Calculated properties

clean Co(0001) surface, surface Co atom (bonded to 9 Co, and to Cl and In of the adsorbate; 0.1 Å above the adsorbate-free surface's top heavy atom) beside reacted InCl3 (split into In (on Co) and 3 × Cl (on Co)), coverage 1.19 per nm²
functional: r²SCAN on r²SCAN+rVV10 geometries
remark: other products may be lower
Bader charge of Co (ground state): 0.06 e
Bader charge of Co (with the core hole, counting its charge): -0.04 e
local spin moment of Co (ground state): 1.81 μB
local spin moment of Co (with the core hole): 0.49 μB